{"formula": "AlCl3", "sg": "C2/m", "case": "based on the r²SCAN-rVV10 crystal structure", "xc": "AFQMC", "crystal cohesive energy [eV/atom]": 3.76, "lab value": "cohesive energy = 3.59 eV per atom (heats of formation)"}